[r²SCAN+rVV10] UO₂(NO₃)₂·6H₂O in Cmc2₁: formation energy = -1.2 eV/atom [experiment: formation enthalpy = -3177 kJ/mol for UO2(NO3)2(H2O)6 (orthorhombic, 298 K)]
[DFT-r2SCAN] CoSr₂SbN in P4/mmm: formation energy = -0.8 eV/atom
[r²SCAN+rVV10] Sn₃AsTeSe in P2₁/m: formation energy = -0.2 eV/atom
[r²SCAN+rVV10] calcium yttrium indium bromide (CaYInBr₆) in P-31c: formation energy = -1.9 eV/atom